Simulation summary

reaction Rh(acac)(cod)* → Rh(CH3C(O)CHC(CH2)O)(cod)* + H* on Rh(211) precovered with 5.6 CH3 per nm², 1.78 nm² cell, acac: acetylacetonate, cod: 1,5-cyclooctadiene / optB88-vdW//rev-vdW-DF2 (remark: the same calculation in rev-vdW-DF2 missed its lab check on clean surfaces' barriers) / activation barrier from the adsorbed reactant 0.96 eV / energy of the transition state relative to the gas-phase reactant -0.15 eV
cleavage of SiH2Cl2* into SiHCl2* + H* on a CoSi2(111) slab terminated by Si and pre-covered by 1.3 diisopropylacetamidinate per nm², 1.49 nm² cell, iPr-amd: N,N'-diisopropylacetamidinate / rev-vdW-DF2 (remark: this method missed its lab check on clean surfaces' barriers) / activation barrier from the adsorbed reactant 0.78 eV / reverse activation barrier from the separately adsorbed products 1.91 eV / energy of the transition state relative to the gas-phase reactant 0.42 eV
reaction Ni(dmap)2* → Ni(CH3N(CH3)CH2C(CH3)O)(dmap)* + H* on Al/Ni-terminated NiAl(110) precovered with 1.8 CH3CH(CH2)CH3 per nm², 1.64 nm² cell, dmap: 1-dimethylamino-2-propoxide / rev-vdW-DF2 (remark: this method missed its lab check on clean surfaces' barriers; the barrier may be far too high, as the path may not begin at the reactant's lowest pose) / activation barrier from the adsorbed reactant 1.50 eV / energy of the transition state less that on the clean surface, both relative to the gas 0.08 eV
decomposition of SiH3Cl* to SiH2Cl* + H* over silicon-terminated TaSi2(10-12) with preadsorbed chlorine (9.2 atoms/nm²), A = 1.53 nm² / r2SCAN+rVV10//rev-vdW-DF2 (remark: the same calculation in rev-vdW-DF2 missed its lab check on clean surfaces' barriers; the surface itself rearranges; the layer rearranges into a lower form than its reference; the layer has a lower arrangement that the search missed; the barrier may be too high, as the path starts above the reactants' lowest state; counts from the reactant's rearranged layer; the top may be too high, as its layer is in a higher form than the reactant's; may include a further rebuilding of the surface; the layer is metastable) / activation barrier from the adsorbed reactant 1.65 eV
loss of one H atom from adsorbed (CH3)3CNH2 to the Ir(111) surface, leaving CH3C(CH2)(CH3)NH2* and H*, at a CH2CHCH2 precoverage of 2.9 per nm², A = 1.03 nm² / r2SCAN+rVV10//rev-vdW-DF2 (remark: the same calculation in rev-vdW-DF2 missed its lab check on clean surfaces' barriers) / activation barrier from the adsorbed reactant 0.66 eV / energy of the transition state less that on the clean surface, both relative to the gas 0.61 eV
Br transfer to the surface (WBr5* → WBr4* + Br*) on the Si-terminated (112) slab of tetragonal WSi2 with a preadsorbed I layer of 5.6 atoms nm⁻², A = 1.24 nm² / RPBE//rev-vdW-DF2 (remark: the surface itself rearranges; the layer has a lower arrangement that the search missed; the layer rearranges into a higher form than its reference, and a lower one may exist; may include a further rebuilding of the surface; the reactant is unbound in this method, so this means little) / activation barrier from the adsorbed reactant 1.49 eV
the reaction Ni(CH2CHCH2)2* → Ni(CH2CHCH2)(CH2CCH2)* + H* on Ni-terminated δ-Ni2Si(100) (axes b < a < c) precovered with 5.7 Cl per nm², 1.05 nm² cell / RPBE//rev-vdW-DF2 (remark: the layer rearranges into a higher form than its reference, and a lower one may exist; DFT didn't follow the whole path; the reactant is unbound in this method, so this means little) / activation barrier from the adsorbed reactant 1.21 eV
elementary step SiHCl3(ads) → SiCl3(ads) + H(ads) on CsCl-structured RuSi(110) terminated by both Ru and Si, at Ru precoverage of 16.5 nm⁻², A = 0.97 nm² / rev-vdW-DF2 (remark: this method missed its lab check on clean surfaces' barriers; the program warned about an electronic state; an adsorbed state may be short-lived; it may split as it lands; the saddle is mainly another motion than the bond's breaking) / activation barrier from the adsorbed reactant 0.12 eV
the reaction Al(N(CH3)2)2(Me-amd)* → Al(N(CH3)2)2* + Me-amd* on Al/Cu-terminated θ-CuAl2(101), Me-amd: N,N'-dimethylacetamidinate / r2SCAN+rVV10//rev-vdW-DF2 (remark: the same calculation in rev-vdW-DF2 missed its lab check; the surface itself rearranges) / activation barrier from the adsorbed reactant 0.64 eV / energy of the transition state relative to the gas-phase reactant -1.91 eV
SiH3Cl(ads) → SiH3(ads) + Cl(ads) on Si-terminated RhSi(011), MnP structure with axes b < a < c, at an F precoverage of 10.1 nm⁻², A = 1.58 nm² / optB88-vdW//rev-vdW-DF2 (remark: the same calculation in rev-vdW-DF2 missed its lab check on clean surfaces' barriers; the surface itself rearranges; the layer rearranges into a lower form than its reference; an adsorbed state may be short-lived; the layer has a lower arrangement that the search missed; the barrier may be too high, as the path starts above the reactants' lowest state; counts from the reactant's rearranged layer; the top may be too high, as its layer is in a higher form than the reactant's; may include a further rebuilding of the surface; a lower path, on which other bonds change too, may exist; DFT didn't follow the whole path) / activation barrier from the adsorbed reactant 3.41 eV
elementary step O2* → 2O* on Ru(0001) in the presence of 5.9 CH3* per nm², A = 1.02 nm² / optB88-vdW//rev-vdW-DF2 (remark: the same calculation in rev-vdW-DF2 missed its lab check on clean surfaces' barriers; an adsorbed state may be short-lived) / activation barrier from the adsorbed reactant 0.03 eV
the reaction CH2C(CH)O* → CH2C(C)O* + H* on Al/Ru-terminated RuAl(110) / RPBE//rev-vdW-DF2 / activation barrier from the adsorbed reactant 0.79 eV
the reaction AlI3* → AlI2* + I* on Al/Co-terminated CoAl(110) precovered with 3.3 PF3 per nm², 0.91 nm² cell / r2SCAN+rVV10//rev-vdW-DF2 (remark: the same calculation in rev-vdW-DF2 missed its lab check on clean surfaces' barriers; an adsorbed state may be short-lived; the layer rearranges into a higher form than its reference, and a lower one may exist; the slab's lower magnetic state isn't used) / activation barrier from the adsorbed reactant 0.20 eV
reaction MoCp2Cl2* → Mo(cyclo[CCHCHCHCH])CpCl2* + H* on Mo(110) precovered with 14.3 Al per nm², A = 1.75 nm² / RPBE//rev-vdW-DF2 / activation barrier from the adsorbed reactant 0.90 eV / energy of the transition state relative to the gas-phase reactant 0.56 eV
reaction Ni(EtCp)2* → Ni(cyclo[C(CHCH3)CHCHCHCH])(EtCp)* + H* on Ni/Si-terminated NiSi(010) (axes b < a < c) / optB88-vdW//rev-vdW-DF2 (remark: the same calculation in rev-vdW-DF2 missed its lab check) / activation barrier from the adsorbed reactant 0.80 eV / energy of the transition state relative to the gas-phase reactant -1.63 eV
the reaction SiBr2N(CH3)2* → N(CH3)2* + SiBr2* on Si-terminated HfSi(210) (axes b < c < a) / r2SCAN+rVV10//rev-vdW-DF2 (remark: the same calculation in rev-vdW-DF2 missed its lab check; a bond is so stretched that an adsorbate may be little more than its pieces; the barrier may be far too high, as the path may not begin at the reactant's lowest pose) / activation barrier from the adsorbed reactant 1.17 eV